We ran r2SCAN on Cm₂Ni₂Cu [Immm] and found that its per-atom curium 6d orbital population (occupied states) is 2.5, its centroid of the occupied Cm 6d PDOS (EF = 0) is -2.46 eV, its per-atom curium 5f orbital population (occupied states) is 7.1, its centroid of the occupied Cm 5f PDOS (EF = 0) is -3.43 eV, its 3d orbital population per Ni atom (occupied states) is 8.8 and its EF-referenced center of mass of the occupied Ni 3d partial DOS is -1.88 eV. When Cd1 I6 Th1 [P-31m] is calculated with r2SCAN+rVV10, the Bader partial charge averaged over Cd sites is 0.85 e, the Bader partial charge averaged over Th sites is 2.22 e and the Bader partial charge averaged over I sites is -0.51 e. When Ba1 Mo2 Ni1 O8 [R-3] is calculated with r2SCAN+U, the DOS effective mass md* of the conduction band is 11 m0, the CB effective density of states at 300 K is 9.6e+20 cm⁻³, the energy separation to the next conduction band of the same spin is 0.03 eV, the ΔE from CBM to opposite-spin CBM is 0.21 eV, the hole effective mass is 5.6 m0 and the hole density-of-states effective mass is 6.2 m0. When Cl8 Li1 Nb3 [Cmce] is calculated with r2SCAN, the formation enthalpy is -1.6 eV per atom. We ran r2SCAN on Ba1 La2 Mn1 N4 [Cmcm] and found that its mean Bader basin volume V_Bader of Ba is 26.2 Å³, its mean Bader basin volume V_Bader of La is 19.8 Å³, its mean Bader basin volume V_Bader of Mn is 9.6 Å³ and its mean Bader basin volume V_Bader of N is 16.6 Å³. We ran r2SCAN+rVV10 on As4 Br1 Na1 O6 [Pnma] and found that its effective hole mass parallel to b is 1.0 m0, its hole effective mass along the c axis is 1.9 m0 and its effective hole mass parallel to a is 5.9 m0. When Mg1 Pt3 Sb4 Sr2 [P-4m2] is calculated with r2SCAN, the reflectance at a wavelength of 450 nm is 36 %, the reflectance at a wavelength of 550 nm is 36 %, the reflectance at a wavelength of 633 nm is 37 % and the reflectance at a wavelength of 650 nm is 38 %. When Ba1 Cs1 Cu1 F6 [C2/m] is calculated with r2SCAN, the abs(CQ) for Ba is 87.2 MHz and the max. NQR freq. (Ba) is 44.9 MHz. When TlAgPuCl6 [P-31c] is calculated with r2SCAN+U, the mean atomic volume is 32 Å³/atom. We ran r2SCAN on YCo4Ge6 [I-42m] and found that its resistivity–mean free path product along the worst axis is 52.9 ×10⁻¹⁶ Ω m². When Cu6 Mg1 Si2 [P4/mmm] is calculated with r2SCAN, the reflectance at a wavelength of 450 nm is 53 %, the reflectance at a wavelength of 550 nm is 55 %, the reflectance at a wavelength of 633 nm is 63 % and the reflectance at a wavelength of 650 nm is 65 %. We ran r2SCAN on Au6 Sc5 Y1 [Immm] and found that its resistivity–mean free path product along the worst axis is 12.6 ×10⁻¹⁶ Ω m². When Ac1 P4 Pa1 Sr2 [P2/m] is calculated with HSE06, the calculated energy band gap is 0.7 eV. We ran HSE06 on Ba1 Br6 Na1 Sc1 [P-31c] and found that its calculated energy band gap is 4.7 eV. We ran r2SCAN+rVV10 on CmAt₂ [R3m] and found that its effective mass of electrons in the (001) plane is 1.2 m0 and its electron mass parallel to the c-axis is 5.3 m0. We ran r2SCAN+rVV10 on Cs2 O3 Ra2 [P2₁/c] and found that its mean atomic volume is 29 Å³/atom.